Within LAK on r2SCAN geometries, an O atom (bonded to 1 In, 1 Ga and 1 Zn; 1.94 Å from the defect) at interstitial H (charge +1; as a hydroxyl; nearest metals Ga at 2.3 Å, Zn at 2.5 Å, Zn at 2.5 Å, In at 2.6 Å and Zn at 2.7 Å) in non-crystalline InGaZnO4 (remark: such values missed their lab check; a learned potential made the glass) is found to have a quadrupole coupling C_Q of ¹⁷O of 4.72 MHz.